DFT results

Q: What does r2SCAN+rVV10 give for tetragonal Cs3PaSe8 (I-42m, No. 121)?
A: The bulk modulus is 19 GPa.